Calculated properties

cubic Ir3GaC [Pm-3m]
functional: r2SCAN+rVV10
volume per atom: 13.3 Å^3/atom

Pd5AuBi4 [Immm], +2.25% shear strain between [010] and [001]
functional: r2SCAN
electronic density of states near the Fermi level (within about 0.2 eV): 0.445 states/eV per atom
elastic strain energy: 0.494 meV atom⁻¹
shearing stress: 0.329 GPa

hexagonal YCo2In [P63/mmc]
functional: BEEF-vdW
magnetization M: 0.44 μ_B/atom

triclinic Li4MnVAs3O12 [P1]
functional: PBEsol+SOC
magnetization M: 0.33 μ_B/atom

orthorhombic BeMg2Te3 [Cmc21]
functional: PBEsol
remark: without LO-TO splitting
highest optical phonon frequency at Γ: 450 cm^-1

monoclinic SnPbSSe [P2/m]
functional: MACE-MPA-0 (machine-learned potential)
enthalpy of formation: -0.48 eV atom⁻¹

Ni5CuIn4 [P4/mmm]
functional: MACE-MPA-0 (machine-learned potential)
enthalpy of formation: -0.07 eV atom⁻¹

trigonal Na2TiF6 [P-31m], at the lattice parameters of Ag2TiF6
functional: HSE06+BSE
binding energy Eb of the lowest-energy direct exciton: 4.253 eV
energy of the first bright exciton: 3.893 eV
refractive index at 589 nm including excitonic effects: 1.532
experiment: unstrained Na2TiF6 (P321): refractive index 1.419 (at 589 nm, middle principal value)

HP1-SiS2 [P21/c], -1.2% axial strain in the [001] direction
functional: BEEF-vdW
reciprocal of the direction-averaged inverse hole effective mass: 1.864 m_e
elastic strain energy: 0.618 meV atom⁻¹
uniaxial stress (tension positive): -0.600 GPa

hexagonal Mg7Cd [P-6m2]
functional: HSE06
theoretical E_gap: 0.00 eV

cubic CdCoAl4O8 [F-43m]
functional: PBEsol
K0: 195 GPa

triclinic C20H10N4Se2 [P-1]
functional: rVV10
enthalpy of formation: 0.04 eV atom⁻¹

tetragonal SmCoSn [P4/nmm]
functional: PBEsol
magnetization M: 2.22 μ_B/atom

tetragonal CsCu2P [I41/amd], external pressure of 2 GPa
functional: WC
electron effective mass m*: 0.35 m_e

monoclinic Hg2Tl4SeO [P2/m]
functional: SG4
modulus of rigidity (Hill average): 6.37 GPa
polycrystalline Young's modulus (Hill): 17.14 GPa
ν_VRH: 0.346
isotropic aggregate VP: 1.641 km s⁻¹
isotropic aggregate VS: 0.796 km s⁻¹
θD^el: 88.64 K

PbB2SnO6 [R-3]
functional: LDA
remark: doubtful: it includes the strain energy of another functional's geometry
enthalpy of formation: -2.26 eV atom⁻¹